First-principles data

Task: estimate the DFT-PBEsol result for PdBaSe$_{2}$O$_{6}$ [C2/c, No. 15].
Answer: formation enthalpy -1.34 eV per atom

Q: What does DFT-HSE06 give for zirconium titanium platinum oxide (ZrTi$_{2}$PtO) [I4/mcm, No. 140]?
A: The density of states N(E) averaged over approximately E$_{F}$ ± 0.2 eV is 0.536 states/eV per atom.